Computed values

1. rock-salt TaC in Fm-3m, (001) surface, 8.9 Å film: DFT (PBEsol) surface energy γ 1.9 J/m^2 [measured: TaC (phase not stated): mean surface energy = 1.29 J/m² (1373 K)]
2. dyscrasite (Ag₃Sb) in Pmm2, silver-site magnesium (site 3 of 3), 1 in 24: PET-OMAD-S (machine-learned potential) energy of substitution -0.7 eV